formula, case, theory, remark, initial-state Zn 1s binding-energy shift (relative to its element's mean in the defect-free film) [eV], initial-state Zn 1s binding-energy shift (relative to the same atom without the defect) [eV]
amorphous phase of InGaZnO4 (270 K/ps quench), "Zn atom (bonded to 4 O; 3.89 Å from the defect) at an O vacancy holding one H (charge -1; as H on metal; the missing O was bonded to 1 In, 1 Ga and 2 Zn; nearest metals Zn at 1.8 Å, In at 2.0 Å, Ga at 2.2 Å, Zn at 2.3 Å and In at 3.4 Å)", r2SCAN meta-GGA, "not checked against measurements; a learned potential made the glass; it may ionize in a larger cell; metals trap two of the electrons, and in HSE06 such forms are almost never as stable as charge +1; includes a lasting rearrangement of the glass; without the cell's charged background, about 0.2 eV higher per unit of positive charge; with the core hole its sign may differ", 0.01, -0.15